Q: What does r2SCAN+rVV10 give for TlBr3 (I4132)?
A: The magnetic moment per atom is 0.00 μB/atom.

Task: estimate the r2SCAN0 result for CsAl2F7 (P2/m).
Answer: magnetic moment per atom 0.00 μB/atom

Q: What does r2SCAN+U give for Sr2CrWO6 (I4/mmm)?
A: The magnetic moment per atom is 0.00 μB/atom.

Q: What does DFT-r2SCAN give for ordered Ba0.5Ca0.5TiN2 (P4/nmm)?
A: The magnetic moment per atom is 0.00 μB/atom.

Task: estimate the DFT-r2SCAN result for Cu3Au3Ge (R-3m).
Answer: magnetic moment per atom 0.00 μB/atom

Task: estimate the DFT-r2SCAN result for perovskite-type YRh3B.
Answer: magnetic moment per atom 0.11 μB/atom

Q: What does r2SCAN+rVV10 give for Cs2SbBr2Cl4 (P4/mmm) (remark: the magnetic order is undecided)?
A: The magnetic moment per atom is 0.03 μB/atom.

Task: estimate the DFT-PBE result for YURh6B2 (Fm-3m).
Answer: magnetic moment per atom 0.12 μB/atom

Q: What does DFT-r2SCAN give for YZnSi (P-6m2)?
A: The magnetic moment per atom is 0.00 μB/atom.

Q: What does DFT-r2SCAN give for LiCa2Ga (Fm-3m)?
A: The magnetic moment per atom is 0.00 μB/atom.

Q: What does DFT-r2SCAN give for Be2BC (P-3m1)?
A: The magnetic moment per atom is 0.00 μB/atom.

Task: estimate the r2SCAN+rVV10 result for Zr2N (P42/mnm).
Answer: magnetic moment per atom 0.00 μB/atom